We ran DFT (PBEsol) on HfPbRb2Se4 (No. 1) (remark: doubtful) and found that its direction-averaged hole mass mh (harmonic mean) is 0.797 mₑ. We ran r2SCAN meta-GGA on BSiSbN4 (R3) and found that its direction-averaged hole mass mh (harmonic mean) is 1.547 mₑ. We ran vdW-DF2 on CuLuBaS2Se (No. 63) and found that its direction-averaged hole mass mh (harmonic mean) is 0.580 mₑ. When BaSrHfS4 (Cmmm) (+1% biaxial strain in the (001) plane, other dimensions held) is calculated with vdW-DF3-opt2 (remark: doubtful), the direction-averaged hole mass mh (harmonic mean) is 0.861 mₑ. When C2H6Mg (P21/c) is calculated with r2SCAN+D3(BJ) (remark: doubtful), the direction-averaged hole mass mh (harmonic mean) is 2.542 mₑ. When C6H6O7 (No. 19) (at a pressure of 1 GPa) is calculated with DFT-LDA, the direction-averaged hole mass mh (harmonic mean) is 7.321 mₑ. When Zr2La2O7 pyrochlore (+2% biaxial strain parallel to (001), zero out-of-plane strain) is calculated with r2SCAN meta-GGA, the direction-averaged hole mass mh (harmonic mean) is 0.840 mₑ, the total energy per atom referenced to zero strain is 13.62 meV/atom and the mean in-plane normal stress in the tension-positive convention is 7.268 GPa. When Au4Sc4Te7Se (No. 160) is calculated with MN15-L, the direction-averaged hole mass mh (harmonic mean) is 0.243 mₑ. We ran r2SCAN meta-GGA on In2Ga5P7 (R3m) and found that its direction-averaged hole mass mh (harmonic mean) is 0.315 mₑ. We ran HSE06 hybrid DFT on Tl2PbSe2O8 (No. 166) (remark: doubtful: two programs disagree under PBEsol) and found that its direction-averaged hole mass mh (harmonic mean) is 2.189 mₑ. We ran HISS on KHCl2 (R-3m) (remark: doubtful) and found that its direction-averaged hole mass mh (harmonic mean) is 1.889 mₑ. We ran r2SCAN+rVV10 on ordered Zr0.25Ti0.75O2 (No. 6) and found that its direction-averaged hole mass mh (harmonic mean) is 1.515 mₑ.